Computed values

According to r²SCAN on HSE06 geometries, Zn<sub>Al</sub>–Zn<sub>Al</sub> in corundum (aluminum(III) oxide) (charge +1, spin 3/2, about C1 symmetry, nucleus: O with 3 Al at 1.89 to 1.96 Å and 1 Zn at 2.14 Å, 2.48 Å from the atom with the most spin) (remark: the ground state is unsure) has an electric quadrupole interaction constant eQV_zz/h of O-17 of -5.16 MHz and a ∫(ρ↑ − ρ↓) dV over the atom's Voronoi cell of 0.322 electrons.

At the HSE06 on r²SCAN geometries level, a Ga atom (bonded to 4 O; 3.96 Å from the defect) at an O vacancy (charge 0; the missing O was bonded to 3 In and 1 Zn; nearest metals In at 1.9 Å, In at 2.2 Å, Zn at 2.5 Å, In at 2.6 Å and Ga at 3.2 Å) in a-In–Ga–Zn–O with cation ratio In:Ga:Zn = 4:1:1 (remark: such values missed their lab check; a learned potential made the glass) shows a ⁷¹Ga quadrupolar coupling constant C_Q of 23.2 MHz.

At the r²SCAN+rVV10 level, a Mo atom (in MoO2; bonded to 2 O, and to 3 O of the surface) of the adsorbed product of the step O-H* + O-MoO2Cl* → (O)2MoO2* + HCl (earlier: MoO2Cl2 binds at O-H and loses Cl as HCl) on surface-hydroxylated m-HfO<sub>2</sub>(-111) (2.3 OH_t and 2.3 OH_br per nm²) (adsorbed at a surface density of 0.76 × 10¹⁴ per cm²) (remark: the product may have lower forms) shows a shortest Mo–O bond length of 1.68 angstrom, a maximum bond distance r<sub>max</sub>(Mo–O) of 1.83 angstrom, a closest Mo–O contact distance to the surface of 1.81 angstrom, a longest Mo–O(surf) bond length of 2.41 angstrom and a z − z(top heavy atom of the adsorbate-free surface) of 0.8 angstrom.

According to DFT (r2SCAN), a free-standing 0.89 nm thick (100) film of TaC [Fm-3m] (4 atomic layers) has a relaxed interlayer spacing d_1,2 (layers numbered from the top) of 2.204 angstrom, a relaxed interlayer spacing d_2,3 (layers numbered from the top) of 2.207 angstrom and a relaxed interlayer spacing d_3,4 (layers numbered from the top) of 2.204 angstrom.